{"formula": "Na6SbPS8", "sg": "P-4", "xc": "DFT-PBE", "average ε∞": 4.381, "directionally averaged long-wavelength refractive index": 2.093}